Compound & Symmetry & System & Method & Result \\
\hline
orthorhombic CoNi$_{3}$Si$_{8}$ & Cmmm, No. 65 & ε_[010] = +0.8%, uniaxial & DFT (PBEsol) & unit cell dimension a 7.550 Å; cell length b 10.78 Å; length of lattice vector c 3.776 Å; crystal density 4.966 g/cm³; average nearest-neighbor distance 2.302 Å; smallest first-neighbour distance of nickel 2.313 Å \\
trigonal In$_{3}$GaN$_{4}$ & P3m1, No. 156 & (0001)-plane biaxial strain: +0.5% & hybrid DFT (HSE06) & calculated direct gap E$_{g}$,dir 1.003 eV \\